DFT results

PBE0-D4//rev-vdW-DF2 predicts that solid Y(hfac)3(C4H6N2)2 (C4H6N2 has SMILES Cn1ccnc1) (molecular crystal, space group C2/c, 2 formula units per primitive cell, hypothetical packing copied from the Dy analogue, an ordered model of a disordered crystal) (remark: the same calculation in rev-vdW-DF2 missed its lab check on differences between like compounds) has a ΔE_sub (static, no vibrations) of 146.2 kJ/mol, an enthalpy of sublimation at 298 K of 139.0 kJ/mol and a ΔE_disp (D4 part of the static sublimation energy) of 150.0 kJ/mol.
PBE0-D4//rev-vdW-DF2 gives solid Nd(C2H12B2N)3(thf) (C2H12B2N has SMILES [BH3-][N+]([BH3-])(C)C) (molecular crystal, space group Pca21, 8 formula units per primitive cell, an ordered model of a disordered crystal) (remark: the same calculation in rev-vdW-DF2 missed its lab check on differences between like compounds) a ΔE_sub (static, no vibrations) of 116.2 kJ/mol, a sublimation enthalpy at 298 K from the static energy with a −2RT correction of 111.2 kJ/mol and a ΔE_disp (D4 part of the static sublimation energy) of 123.3 kJ/mol.
r2SCAN-D4//rev-vdW-DF2 predicts that the sublimation Cu4(C6H6F9O3P)4(O2CCF3)4(s) → Cu4(C6H6F9O3P)4(O2CCF3)4(g) (C6H6F9O3P has SMILES FC(F)(F)COP(OCC(F)(F)F)OCC(F)(F)F) (molecular crystal, sp. gr. C2/c, Z_prim = 2, one ordered configuration of the disordered crystal) (remark: the same calculation in rev-vdW-DF2 missed its lab check on differences between like compounds) has a ΔE_sub (static, no vibrations) of 205.7 kJ/mol, a sublimation enthalpy at 298 K from the static energy with a −2RT correction of 200.8 kJ/mol and a ΔE_disp (D4 part of the static sublimation energy) of 132.7 kJ/mol.
PBE0-D4//rev-vdW-DF2 predicts that the sublimation Li2(C10H18N3)2(s) → Li2(C10H18N3)2(g) (C10H18N3 has SMILES CN(C)Cc1ccc(CN(C)C)[n-]1) (crystalline molecular solid, P21/c symmetry, primitive-cell Z = 4) (remark: the same calculation in rev-vdW-DF2 missed its lab check on differences between like compounds) has a ΔE_sub (static, no vibrations) of 115.7 kJ/mol, a sublimation enthalpy at 298 K from the static energy with a −2RT correction of 110.7 kJ/mol and a ΔE_disp (D4 part of the static sublimation energy) of 123.9 kJ/mol.